Simulation summary

Task: estimate the MACE-MPA-0 (machine-learned potential) result for SrHfSe3 (Cmcm).
Answer: formation enthalpy -1.55 eV atom⁻¹